Formula  Symmetry  Functional  Remark  Magnetic moment [μB/atom]  measured
trigonal La₂U₃O₁₂ (lanthanum uranium oxide)  P3̄m1  DFT (r2SCAN)  -  0.00  -
rhombohedral LiMoO₂ (lithium molybdenum oxide)  R3̄m  r2SCAN+U+rVV10  -  0.00  -
Mg2Zr7Pt  P4mm  DFT (r2SCAN)  -  0.00  -
tetragonal Ac2 Br1 Gd1 O4  P4/mmm  r2SCAN+rVV10  the magnetic order is undecided  0.88  -
tetragonal LuAgTe₂ (lutetium silver telluride)  P4̄2₁m  r2SCAN+rVV10  -  0.00  -
monoclinic intermetallic MnHg₂Tl₂  C2/m  DFT (r2SCAN)  -  0.00  -
Co  P63/mmc  DFT (r2SCAN)  -  1.82  Co (phase not stated): saturation moment per atom 1.72 μB (at absolute zero)
ZrRhGe  Pnma  DFT (r2SCAN)  -  0.00  -